Computed values

Within rev-vdW-DF2, CHCO adsorbed on Ru(0001) is found to have a minimum adsorbate–surface C–Ru distance of 2.16 Å, a minimum adsorbate–surface O–Ru distance of 2.20 Å, a r(C–H) within the adsorbate of 1.10 Å, a d(C–C) in the adsorbate of 1.42 Å and a r(C–O) within the adsorbate of 1.27 Å. Al(CH3)Cl2* dissociation into AlCl2* and CH3* on W(110) was studied in harmonic transition-state theory on r²SCAN+rVV10//rev-vdW-DF2 (remark: the same calculation in rev-vdW-DF2 missed its lab check on barriers; a pose with a barely broken bond is lower; no saddle, as the path falls straight to the products), where its log10 of the reverse reaction rate per site in s⁻¹ at unit coverages and 300 °C equals 8.7. Within transition-state theory on r²SCAN+rVV10, the reaction Mo(CO)6 → Mo(CO)5* + CO at a full inhibitor layer of bis(dimethylamino)dimethylsilane (bound by SiMe2(NMe2)2 + H* → SiC4H12N* + C2H7N; 2.1 per nm²), less one molecule per cell, on a-SiO2 slab with 4.1 surface OH per nm² (1.45 nm² supercell, gas pressure 10 Pa) (remark: not checked against measurements; one patch of a glass that a learned potential made; the reference layer relaxed to a lower form; the slab has a lower form; with estimated vibrations) is found to have a log10 of the net rate per site in s⁻¹ at 150 °C, for this reaction in the absence of competing ones of -10.4, a log10 of the net rate per site in s⁻¹ at 250 °C, for this reaction in the absence of competing ones of -8.4 and a log10 of the net rate per site in s⁻¹ at 350 °C, for this reaction in the absence of competing ones of -7.0. (B, H) co-doped rutile TiO2 (1 Ti-site B and 1 interstitial H in 8 f.u.) (lowest-energy configuration found, relaxed to zero stress, space group P1, parent rutile axes with a ≤ b) was studied in DFT (PBEsol) (remark: the same calculation in PBEsol on the r2SCAN+rVV10 structure missed its lab check), where its optical dielectric constant ε_opt (E ∥ a) equals 6.25, its clamped-ion permittivity along the b axis equals 6.19 and its optical permittivity ε∞ along c equals 7.36.